DFT results

formula	symmetry	case	theory	remark	result
WPd5Cu4 (110)	P4/mmm	film thickness 7.9 Å	HISS	-	E_vac − E_F 4.80 eV
RuPt2Ni2Al5 (110)	P4mm	film thickness 6.4 Å	r²SCAN+rVV10	-	surface energy per unit area 1.84 J/m^2
HfPt2	I4/mmm	(110) surface, 12.1 Å film	PET-OMAD-S (machine-learned potential)	-	surface energy per unit area 1.54 J/m^2
Ba2VSe3S	P2_1	-	DFT (r2SCAN)	-	average distance between each S atom and its closest neighbour 2.174 Å; average distance between each Se atom and its closest neighbour 2.343 Å
Zr4CoPt (100)	I422	film thickness 13.0 Å	r²SCAN+rVV10	-	E_vac − E_F 3.01 eV
Zr2CSi (100)	Pmn2_1	film thickness 6.4 Å	DFT (r2SCAN)	doubtful: it includes the strain energy of another functional's geometry	surface energy per unit area 1.64 J/m^2
TiMoMn4	F-43m	neutral Ti-site vacancy (VTi), 24-atom supercell, referenced to the pure elements	DFT (LDA)	doubtful: it includes the strain energy of another functional's geometry	ΔE_f 4.10 eV
Ni3Al2	Fdd2	Pt dopant on a Ni site (PtNi) (site 1 of 2), sublattice concentration 1/18	BEEF-vdW	doubtful: it includes the strain energy of another functional's geometry	energy of substitution -0.51 eV